Calculated properties

[optB88-vdW] CuO₃ScZn (No. 156) (remark: doubtful: the gap is so narrow that the bands may be inverted): mean electron effective mass = 0.26 electron masses
[DFT-HSE06] Ca₂Ru₂Zn (No. 71): volume = 20.8 Å³ per atom